Computed values

Compound	Symmetry	Case	Functional	Remark	Result
MgCdZnS3	R3m	-1% axial strain in the [11-20] direction	r²SCAN	-	E_strain 0.439 meV per atom; tension-positive uniaxial stress -0.629 GPa
ordered Ga0.75Al0.25As0.25Sb0.75	P3m1	-2% axial strain in the [11-20] direction	PET-OMAD-S (machine-learned potential)	-	E_strain 2.738 meV per atom; tension-positive uniaxial stress -1.592 GPa
TiNBr	R-3m	-2% axial strain in the [11-20] direction	vdW-DF-cx	-	E_strain 2.957 meV per atom; tension-positive uniaxial stress -2.927 GPa
Ag3NbS2TeSe	Cm	+2% biaxial strain in the (001) plane	vdW-DF3-opt1	-	E_strain 4.218 meV per atom; mean biaxial stress (tension positive) 1.220 GPa
antiperovskite Sr3SnO	Pm-3m	-0.8% uniaxial strain along [001]	MACE-MPA-0+D3(BJ) (machine-learned potential)	-	E_strain 0.460 meV per atom; tension-positive uniaxial stress -0.700 GPa
2H-GaP	-	(10-10) in-plane biaxial strain of -1.5%	r²SCAN	-	E_strain 5.751 meV per atom; mean biaxial stress (tension positive) -3.093 GPa
TiSi4C5	I-4	biaxially strained by +3.6% in the (001) plane, cell otherwise fixed	MS0	-	E_strain 39.27 meV per atom; mean biaxial stress (tension positive) 15.05 GPa
chalcopyrite AgAlSe2	I-42d	-1% axial strain in the [100] direction	r2SCAN+D4	-	E_strain 0.266 meV per atom; tension-positive uniaxial stress -0.346 GPa
GaAl2N3	Immm	-2.4% axial strain in the [010] direction	PBEsol	-	E_strain 5.349 meV per atom; tension-positive uniaxial stress -8.409 GPa
W	-	+2.25% axial strain in the [110] direction	WC	doubtful	E_strain 8.941 meV per atom
Rb2TlInO4	P2/m	-1% biaxial strain in the (010) plane	TM	-	E_strain 1.812 meV per atom; mean biaxial stress (tension positive) -1.597 GPa
rock-salt TiN	Fm-3m	+2.4% shear strain between [001] and [110]	GFN1-xTB (tight binding)	-	E_strain 1.698 meV per atom; shear stress component 2.435 GPa